We ran HSE06+SOC on conduction electrons in ZnLaCsTe3 (Cmcm) and found that its highest power factor over relaxation time (300 K) is 7.5 ×10¹⁰ W/(m K² s), its highest power factor over relaxation time (600 K) is 16 ×10¹⁰ W/(m K² s) and its highest power factor over relaxation time (900 K) is 26 ×10¹⁰ W/(m K² s).